First-principles data

Q: What does EAM (force field) give for Ta5WAu2 (space group P-4m2, no. 115)?
A: The bulk modulus B is 200 GPa.

Task: estimate the r²SCAN result for a neutral palladium-on-indium antisite defect (Pd(In)) in Pd2Au3In3 (space group P31m, no. 157) (24-atom simulation cell).
Answer: N(E) within ~0.4 eV of E_F 0.305 states/eV per atom

Task: estimate the BLYP result for the neutral boron interstitial (B(i)) in Ta5NbC6 (space group P-3m1, no. 164) (48-atom simulation cell).
Answer: N(E) within ~0.4 eV of E_F 0.313 states/eV per atom

Q: What does optB88-vdW give for the neutral carbon interstitial (C(i)) in La8Ge5As (space group I-4, no. 82) (28-atom supercell, elemental reference states) (remark: doubtful: it includes the strain energy of another functional's geometry)?
A: The energy of formation is 1.29 eV.

Q: What does MS2 give for CdMgHg2S3Se (space group Pm)?
A: The volume is 25.8 Å^3/atom.

Task: estimate the r²SCAN+D3(BJ)-ATM result for the (100) surface of YPd2Zn4 (space group P42/mnm) (3.7 Å film) (remark: doubtful).
Answer: N(E) within ~0.2 eV of E_F 0.589 states/eV per atom

Q: What does BEEF-vdW give for YAgTe2 (space group P-421m)?
A: The volume is 30.6 Å^3/atom.

Q: What does LDA give for Ca substituting for Ba in BaIrGe (space group P213) (1 in 8)?
A: The N(E) within ~0.4 eV of E_F is 0.557 states/eV per atom.

Task: estimate the HSE06 result for bismuth at the silicon position (Bi(Si)) (4-fold site) in SnSi3CGe3 (space group Amm2, no. 38) (substituted fraction x = 1/12).
Answer: N(E) within ~0.4 eV of E_F 0.210 states/eV per atom

Q: What does HSEsol give for the (100) surface of La3Al2Sn2 (space group Immm) (6.6 Å film)?
A: The work function is 3.56 eV.

Task: estimate the vdW-DF3-opt2 result for the (010) face of NbVC (space group Pnma, no. 62) (t_film = 8.9 Å).
Answer: work function 3.82 eV

Task: estimate the MACE-MPA-0+D3(BJ) (machine-learned potential) result for Sb substituting for S (next to 2 Ac, 1 La and 3 Rb) in Rb2AcLaS4 (space group P2/m) (1 in 16).
Answer: substitution energy 3.60 eV